First-principles data

compound & symmetry & system & theory & remark & result \\
\hline
reaction GeCl$_{2}$(NH$_{2}$)$_{2}$⁺(g) → GeCl$_{2}$(NH$_{2}$)(g) + NH$_{2}$⁺(g) & - & - & ωB97M-V//ωB97X-D3(BJ) & not checked against measurements & D(0 K) 5.21 eV \\
electron-induced dipolar dissociation of gaseous CHClI$_{2}$ into H⁻ and CClI$_{2}$⁺ & - & - & ωB97M-V//ωB97X-D3(BJ) & not checked against measurements & thermochemical onset at 0 K 10.78 eV \\
InGaZnO$_{4}$ in a low-density amorphous state at 5.24 g/cm³ & - & Zn atom (neighbours O at 1.97, 1.98 and 1.99 Å; nearest metal Ga at 2.89 Å; 1.79 Å from the defect) at an O vacancy holding one H (charge 0; as H on metal; the missing O was bonded to 1 Ga and 2 Zn; nearest metals Ga at 1.7 Å, Zn at 1.8 Å, Zn at 1.8 Å, In at 3.1 Å and Zn at 3.5 Å) & HSE06 on r2SCAN geometries & a learned potential made the glass; it may ionize in a larger cell; this form is never the stable one in HSE06 & site-projected s spin magnetisation (PAW sphere) 0.064 electrons; p component of the local spin magnetization in the PAW sphere 0.046 electrons; l = 2 spin population in the atom's PAW augmentation sphere 0.003 electrons \\
polar orthorhombic (Pca21) HfO2 with Ti on 6.25% of the cation sites & - & (001) film at +2% biaxial strain, one quasi-random Hf30Ti2O64 cell & r2SCAN+rVV10 & - & Bader charge of Ti (average) 2.36 e; Bader charge of Hf (average) 2.74 e; Bader charge of O (average) -1.36 e \\
zinc-blende gallium antimonide & #216 & aluminum incorporated on the gallium sublattice, neutral defects at 1e20 cm⁻³ & r2SCAN + T-matrix and Boltzmann transport & this method missed its lab check & average rate of phonon scattering by defects at 0.5 THz 0.0074 ns⁻¹; average rate of phonon scattering by defects at 1 THz 0.16 ns⁻¹; average rate of phonon scattering by defects at 1.5 THz 2.5 ns⁻¹; average rate of phonon scattering by defects at 2 THz 13 ns⁻¹; average rate of phonon scattering by defects at 3 THz 1.8 ns⁻¹ \\
an extra H atom in amorphous Ti60Ni40 & - & mean over cells, no tunneling & PBEsol + harmonic transition-state theory on rescaled r2SCAN geometries and vibrations & the same calculation in r2SCAN missed its lab check on diffusion barriers; for H in metallic glasses such barriers are mostly above the measured ones; a learned potential made the glass; may be off by several orders of magnitude & log₁₀ D (D in m²/s) at 25 °C -16.4; log₁₀ D (D in m²/s) at 100 °C -14.4; log₁₀ D (D in m²/s) at 400 °C -10.8 \\
amorphous multicomponent oxide with In, Ga and Zn cations in a mole ratio of 4:2:3 & - & O atom (bonded to 2 In and 1 Ga; 3.48 Å from the defect) at interstitial H (charge +1; as a hydroxyl; nearest metals Zn at 2.5 Å, In at 2.6 Å, In at 2.9 Å, In at 3.1 Å and Ga at 3.2 Å) & DFT (r2SCAN) & such values missed their lab check; a learned potential made the glass & electric quadrupole coupling constant C_Q of the O-17 nucleus -3.48 MHz; EFG asymmetry parameter η 0.75 \\
polar o-phase (Pca21) ZrO$_{2}$ containing uncompensated O vacancies at a site concentration of 1.56% & - & -2% biaxially strained (001) film, modeled with a cell of Zr$_{32}$O$_{63}$ & r2SCAN+rVV10 & - & Bader charge of Zr (average) 2.65 e; Bader charge of O (average) -1.34 e \\
reaction Mo(CH2CHCH2)Cp(CO)2(g) + 14/3 O3(g) → Mo(s) + 6 CO2(g) + 4 CO(g) + 5 H2(g) & - & - & r2SCAN+rVV10//rev-vdW-DF2 & this method missed its lab check, putting depositions too far uphill & ΔE$_{elec}$ of reaction -31.07 eV; Gibbs reaction energy at 200 °C, all gases at 1 bar each -37.93 eV; Gibbs reaction energy at 300 °C, all gases at 1 bar each -39.17 eV; Gibbs reaction energy at 400 °C, all gases at 1 bar each -40.42 eV \\
the reaction Rh(cod)Cp(g) + 1/2 CH3OH(g) → Rh(s) + cod(g) + CpH(g) + 1/2 HCHO(g) & - & cod: 1,5-cyclooctadiene & optB88-vdW//rev-vdW-DF2 & this method missed its lab check, putting depositions too far uphill & ΔE$_{elec}$ of reaction 0.73 eV; Gibbs reaction energy at 200 °C, all gases at 1 bar each -0.25 eV; Gibbs reaction energy at 300 °C, all gases at 1 bar each -0.44 eV; Gibbs reaction energy at 400 °C, all gases at 1 bar each -0.63 eV \\
a-SiO$_{2}$ (4.1 OH/nm²) & - & C atom (in C11H24N3Zr; bonded to H, 2 C and Zr; one of 5 alike) of reacted ZrCp(NMe2)3 (turned into C11H24N3Zr (with H from the slab, on O)), coverage = 0.69/nm2 & HSE06 ΔSCF on r2SCAN+rVV10 geometries & its lab check passed, but had no case like this; one small patch, and a learned potential made the glass; the surface is metastable, as it has a lower form; other products may be lower & C 1s core-electron binding energy (CEBE) from the adsorbate-free substrate's vacuum level on a scale anchored to one measured line 289.84 eV \\
a free-standing (100) film of 8 cation layers cut from tetragonal (P42/nmc) ZrO2 & - & indexed on a 3.6 × 3.6 × 5.2 Å cell, with 5 H2O taken up on each face per 37 Å² cell & PBEsol on r2SCAN+rVV10 geometries & the same calculation in r2SCAN+rVV10 missed its lab check & surface energy σ (mean of both faces, relative to the crystal and free H2O at 0 K) -0.88 J m⁻² \\
complex formation step Zn(HO$_{2}$)$_{2}$(H$_{2}$O)$_{3}$ + HO$_{2}$⁻ ⇄ Zn(HO$_{2}$)$_{3}$(H$_{2}$O)$_{2}$⁻ + H$_{2}$O in aqueous medium & - & ligand, in any protonation state: peroxide & PBE0-D3(BJ)/SMD//B3LYP-D4 with no outer waters & the same calculation in ωB97M-V/SMD missed its lab check; the method's mean absolute error on like measurements is 8.8 log units & log10 of the complex formation constant at 25 °C 7.7 \\
reaction Ru(EtCp)* → Ru(cyclo[C(CHCH3)CHCHCHCH])* + H* on Al-terminated RuAl(100) & - & - & optB88-vdW//rev-vdW-DF2 & the same calculation in rev-vdW-DF2 missed its lab check & intrinsic activation energy of the surface step, from the adsorbed reactant 1.18 eV \\
nickel monoaluminide (NiAl) & #221 & Ge substituting for Al at the (112) antiphase boundary, 1/2[11$\bar{1}$] translation across the fault plane & RPBE on r2SCAN geometries & not checked against measurements & ΔE$_{seg}$ (site adjacent to the fault plane, nearest position, negative = segregation favored) -0.250 eV \\
monoclinic (P21/c) Hf0.25Zr0.75O2 with uncompensated vacancies on 1.56% of the O sites & - & stress-free, one quasi-random Zr24Hf8O63 cell & r2SCAN+rVV10 & not checked against measurements & isotropic aggregate bulk modulus, (K$_{V}$ + K$_{R}$)/2 164 GPa; Hill shear modulus, G$_{H}$ 94 GPa \\
dissociative electron ionisation of an isolated CHBrI$_{2}$ molecule giving neutral CBrI$_{2}$, H⁺ and 2 outgoing electrons & - & - & CCSD(T)//ωB97X-D3(BJ) & - & thermochemical onset at 0 K 17.49 eV \\
gas-phase reaction RuCp2 + Si(NH2)4 → Ru(NHSi(NH2)3)Cp + CpH & - & second reactant: a molecular model of an amino group; surface modeled: silicon nitride & transition-state theory with Eckart tunneling on ωB97M-V//ωB97X-D3(BJ) & not checked against measurements; another of the model's groups binds in the highest saddle, which may lie too low & log10 of the high-pressure-limit rate constant (cm³ molecule⁻¹ s⁻¹) at 100 °C -42.6; log10 of the high-pressure-limit rate constant (cm³ molecule⁻¹ s⁻¹) at 200 °C -36.7; log10 of the high-pressure-limit rate constant (cm³ molecule⁻¹ s⁻¹) at 300 °C -32.8; log10 of the high-pressure-limit rate constant (cm³ molecule⁻¹ s⁻¹) at 400 °C -30.1 \\
3C-silicon carbide & - & missing carbon atom neighboring boron incorporated on the carbon sublattice, most favourable atomic arrangement for each defect charge & hybrid DFT (HSE06) & not checked against measurements & CTL (+1/0) referenced to the valence band edge, cell volume changed hydrostatically by -1.5% 1.991 eV; CTL (+1/0) referenced to the valence band edge, cell volume changed hydrostatically by +1.5% 2.028 eV; ε(+1/0) − E$_{VBM}$ at -2% (001) biaxial strain, lowest-energy orientation 1.621 eV; ε(+1/0) − E$_{VBM}$ at +2% (001) biaxial strain, lowest-energy orientation 1.786 eV; ε(+1/0) − E$_{VBM}$ for the lowest-energy orientation under [110] uniaxial stress at -1% strain 1.864 eV; ε(+1/0) − E$_{VBM}$ for the lowest-energy orientation under [110] uniaxial stress at +1% strain 1.946 eV \\
H/Si$_{0.5}$Ge$_{0.5}$(100)-(2×1) (one H per dimer atom) + 13.1 O(ads) per nm² & - & lateral cell area of 1.23 nm² & r2SCAN+rVV10 & a rebuilt layer, which a real surface needn't reach; from a provisional projection; one random arrangement of the alloy & mean ICOHP in the unmodified structure for the back bonds to Ge that remain intact when surface Si binds 3 added O and is lifted -5.27 eV; bond-averaged ICOHP after modification between a lifted surface Si bound to 3 added O and the Ge neighbours to which it is still back-bonded -5.62 eV \\
amorphous multicomponent oxide with In, Ga and Zn cations in a mole ratio of 2:1:2 & - & Zn atom (bonded to 4 O; 2.56 Å from the defect) at interstitial H (charge +1; as a hydroxyl; nearest metals Zn at 2.4 Å, In at 2.5 Å, Ga at 2.5 Å, Ga at 2.5 Å and Zn at 2.6 Å) & LAK on r2SCAN geometries & such values missed their lab check; a learned potential made the glass & ⁶⁷Zn NMR quadrupolar coupling parameter C_Q -20.9 MHz \\
F-exchanged Si(111):Cl (one Cl per top Si atom) with 2.6 Cl per nm² converted to F & - & removal of one surface atom as SiF(g), lateral cell area of 1.15 nm² & HSE06//r2SCAN+rVV10 & not checked against measurements; an upper bound & E$_{rem}$, lowest value among the sites found, any ligands sourced from the surface 6.11 eV \\
gas-phase dissociative ionization e⁻ + GeHMeCl2 → GeHMeCl⁺ + Cl + 2 e⁻ & - & - & CCSD(T)//ωB97X-D3(BJ) & not checked against measurements & thermochemical onset at 0 K 11.62 eV \\
AlN:Ca,O (rock salt, Ca cation fraction 4.17%, O anion fraction 4.17%) & - & fully relaxed Al$_{46}$Ca$_{2}$N$_{46}$O$_{2}$ supercell, one special quasi-random structure & DFT (r2SCAN) & not checked against measurements & a-axis lattice parameter 4.078 angstrom \\
Y/Nb co-substituted ZrO$_{2}$ (monoclinic, P21/c) with cation fractions of 6.25% and 6.25%, respectively & - & in-plane cell vectors of the polar phase's (001) plane scaled by -2% biaxial strain, own orientation of lowest energy, one special quasi-random Zr$_{28}$Y$_{2}$Nb$_{2}$O$_{64}$ cell & HSE06 on r2SCAN+rVV10 geometries & not checked against measurements & energy difference from the polar Pca2_1 film, E − E$_{film}$(Pca2_1) -42.3 meV per formula unit \\
zinc-blende indium phosphide & - & fluorine incorporated on the phosphorus sublattice, charge state 0, off-center F resembling a vacancy-interstitial pair, defect density 1e20 cm⁻³ & r2SCAN + T-matrix and Boltzmann transport & this method missed its lab check; rough, as an atom is too loosely held to be harmonic & ⟨τ$_{ph}$-def⁻¹⟩ at 0.5 THz (IFC perturbation only) 0.39 ns⁻¹; ⟨τ$_{ph}$-def⁻¹⟩ at 1 THz (IFC perturbation only) 22 ns⁻¹; ⟨τ$_{ph}$-def⁻¹⟩ at 1.5 THz (IFC perturbation only) 75 ns⁻¹; ⟨τ$_{ph}$-def⁻¹⟩ at 2 THz (IFC perturbation only) 63 ns⁻¹; ⟨τ$_{ph}$-def⁻¹⟩ at 3 THz (IFC perturbation only) 100 ns⁻¹ \\
BP & F-43m & 30° Shockley partial, Burgers vector 1/6⟨112⟩, line along ⟨110⟩, glide plane (111), core structure: shuffle set, without the glide set's core column, dipole array with cores 15 Å apart & dielectric-dependent r2SCAN hybrid on r2SCAN geometries & not checked against measurements & total energy per unit length of dislocation line, E$_{core}$ + E$_{el}$ + E$_{SF}$, B/P core average 1.564 eV/Å \\
Cl atom loss from gaseous SnF$_{3}$Cl to form SnF$_{3}$ & - & - & B2GP-PLYP-D3(BJ)//ωB97X-D3(BJ) & not checked against measurements & bond dissociation energy at 0 K 3.51 eV \\
O$_{3}$/Pt(111) & - & - & optB88-vdW//rev-vdW-DF2 & the same calculation in rev-vdW-DF2 missed its lab check on binding energies & ΔG of adsorption at 200 °C and a pressure of 10 Pa, harmonic adsorbate model -0.70 eV; ΔG of adsorption at 300 °C and a pressure of 10 Pa, harmonic adsorbate model -0.45 eV; ΔG of adsorption at 400 °C and a pressure of 10 Pa, harmonic adsorbate model -0.21 eV \\
α-alumina & #167 & interstitial palladium atom & r2SCAN with HSE06 band edges & a lower state may be missing & zero-phonon line for hole capture in charge state 0 4.26 eV; d$_{FC}$ (hole capture, initial charge state 0) 1.73 eV; mean energy of the phonons coupled to hole capture by a centre of charge 0 64 meV; lower bound on the electron–phonon coupling strength (Huang–Rhys S) for hole capture at defect charge 0 27.2; classical hole capture barrier from the configuration coordinate diagram (initial charge 0) 0.92 eV; photoluminescence linewidth at 300 K for recombination of a valence-band hole with the defect in charge state 0 0.85 eV \\
the reaction SiF2(CH3)2* → SiF2CH3* + CH3* on Ru(0001) & - & - & harmonic transition-state theory on r2SCAN+rVV10//rev-vdW-DF2 & the same calculation in rev-vdW-DF2 missed its lab check on barriers & log10 of the rate constant of the forward reaction in s⁻¹ at 200 °C 5.0; log10 of the rate constant of the forward reaction in s⁻¹ at 300 °C 6.0; log10 of the rate constant of the forward reaction in s⁻¹ at 400 °C 6.7; log10(k$_{rev}$/s⁻¹) at 300 °C, per site at unit coverages -2.3; log10 of the reaction probability per gas-surface collision at 300 °C -5.1 \\
gas-phase dissociative electron attachment e⁻ + Nb(OEt) → Nb + OEt⁻ & - & - & r2SCAN-D4//ωB97X-D3(BJ) & not checked against measurements & thermochemical onset at 0 K 2.56 eV \\